DFT results

| formula | space group | functional | remark | energy of mixing from Hf3N4 and Zr3N4 in the Fd-3m structure [meV/atom] |
|---|---|---|---|---|
| ordered Hf$_{1.5}$Zr$_{1.5}$N$_{4}$ | R-3m | PW91 | doubtful: it includes the strain energy of another functional's geometry | -8.157 |